Computed values

formula  space group  functional  result
LaMg$_{8}$Zn$_{4}$  I4/mmm  DFT-r2SCAN  bare conduction-electron plasma energy E$_{p}$ 4.49 eV; minimum unscreened plasma energy over polarizations 3.72 eV; lowest bulk plasmon energy 11.47 eV; −ε′/ε″ (633 nm) 0.95; opaque-surface solar absorptance α$_{sol}$ 25 %; T$_{vis}$ of a 10 nm film 18 %
Pb2SiO4  C2/c  DFT-r2SCAN  electron occupation of the 6s subshell per lead atom 1.8; normalized first moment of the occupied Pb 6s projected density of states about the VBM -5.71 eV; electron occupation of the 6p subshell per lead atom 1.1; normalized first moment of the occupied Pb 6p projected density of states about the VBM -2.90 eV; electron occupation of the 3p subshell per silicon atom 0.9; normalized first moment of the occupied Si 3p projected density of states about the VBM -5.11 eV
Sr$_{2}$GaRuO$_{6}$  Fm$\bar{3}$m  DFT-HSE06  calculated VBM–CBM gap 2.14 eV
TiNiGe half-Heusler  -  DFT-HSE06  calculated VBM–CBM gap 0.85 eV
Y$_{3}$Si$_{3}$O$_{10}$F  P2$_{1}$/c  DFT-r2SCAN  V$_{zz}$ at the F nucleus -2.76 ×10²¹ V/m²; asymmetry parameter η of the F EFG tensor 0.15
NaLiB$_{2}$N$_{2}$H$_{10}$  P$\bar{1}$  r2SCAN+rVV10  m$_{h}$* (2° from a) 1.0 m_e; m* of holes at 5° from the normal to (001) 18 m_e; hole effective mass at 11° from the normal to the ac plane 32 m_e
YNiSn$_{3}$  I4mm  DFT-r2SCAN  R at λ = 450 nm 59 %; R at λ = 550 nm 63 %; R at λ = 633 nm 66 %; R at λ = 650 nm 65 %
Na2Pb3HfS6  C2/m  DFT-r2SCAN  VB1–VB2 splitting 0.75 eV